DFT results

We ran MACE-MPA-0+D3(BJ) (machine-learned potential) on a neutral Si-on-C antisite in carborundum in R3m (C-rich chemical potentials, 54 atoms per supercell, biaxial ε∥ = +2% in (111)) and found that its formation energy is 4.03 eV.

When a neutral vacant Ru site (site 1 of 2) in ScRu2 in P6_3/mmc (36-atom simulation cell, Ru-rich chemical potentials) is calculated with SevenNet-l3i5 (machine-learned potential), the formation energy is 1.42 eV.

When a neutral vacant C site (site 3 of 3) in Hf2Zr2C3 in R3m (relative to the pure elements, supercell of 28 atoms) is calculated with DFT (PBEsol), the formation energy is 1.83 eV.

We ran PET-OMAD-S (machine-learned potential) on the neutral Pt self-interstitial in ordered PtSSe0.5Te0.5 in P3m1 (relative to the pure elements, supercell of 24 atoms) (remark: doubtful: it includes the strain energy of another functional's geometry) and found that its formation energy is 1.53 eV.

When a neutral vacant O site (site 1 of 2) in ordered Mg0.5Zn0.5O in Cmmm (relative to the pure elements, supercell of 32 atoms) is calculated with DFT (PBE), the formation energy is 4.74 eV.

When a neutral Se-on-Mo antisite (site 4 of 4) in Mo4S5Se3 in P3m1 (36-atom cell, from the pure elements) is calculated with DFT (PBEsol) (remark: doubtful: it includes the strain energy of another functional's geometry), the formation energy is 5.53 eV.

When a neutral vacant Hf site (next to 3 C and 3 N) in Hf4CN3 in R-3m (relative to the pure elements, supercell of 32 atoms) is calculated with DFT (r2SCAN), the formation energy is 4.54 eV.

We ran DFT (PBE) on a neutral vacant S site in silver bismuth disulfide in R-3m (relative to the pure elements, supercell of 28 atoms) and found that its formation energy is 1.40 eV.